TlLiNa2Cl6 (space group No. 146), neutral V_Cl center (site 1 of 2), supercell of 40 atoms by GGA-PBEsol -> theoretical maximum bandgap in the neighbourhood of the Fermi energy 2.725 eV, theoretical highest occupied to lowest unoccupied eigenvalue gap 0.216 eV
Al2CO (space group I-42d) by GGA-PBEsol -> theoretical maximum bandgap in the neighbourhood of the Fermi energy 1.778 eV, theoretical highest occupied to lowest unoccupied eigenvalue gap 1.778 eV
CuAlTe2, neutral Al vacancy in a sheet, 36-atom cell by HSE -> theoretical maximum bandgap in the neighbourhood of the Fermi energy 1.596 eV, theoretical highest occupied to lowest unoccupied eigenvalue gap 0.000 eV
TiLa2MgO6 (space group No. 14), Br_O center (site 3 of 3), 1 out of 24 by HSE -> theoretical maximum bandgap in the neighbourhood of the Fermi energy 3.242 eV, theoretical highest occupied to lowest unoccupied eigenvalue gap 1.755 eV, total spin moment per cell 1 μB, maximum site-projected spin moment 0.692 μB